## CaBi (space group No. 194), (10-10) surface plane, film thickness 12.6 Å
SG4 results
computed band gap: 0.00 eV